Computed values

Crystal  Symmetry  Case  Functional  Remark  Result
NbW3Mo2  P4/mmm  V substituting for W (next to 8 W), 1 in 12  SOGGA  doubtful: it includes the strain energy of another functional's geometry  substitution energy -0.29 eV
trigonal C2SiTaTi2  P-3m1  neutral Si antisite on the C site (next to 3 Ta and 3 Ti), 48-atom host supercell  DFT-LDA  -  density of states within about 0.4 eV of the Fermi level 0.288 states/eV per atom
Nb6Mo5Mn  Immm  (001) surface, 6.7 Å film  HISS  -  calculated band gap 0.00 eV
trigonal Pt4Se10Sn  P-3m1  -  HSE06+D3(BJ)  -  density of states within about 0.4 eV of the Fermi level 0.141 states/eV per atom; shear modulus (Hill average) 38.15 GPa; Young's modulus (Hill average) 95.67 GPa; elastic constant C11 194.2 GPa; elastic constant C12 65.43 GPa; elastic constant C13 39.02 GPa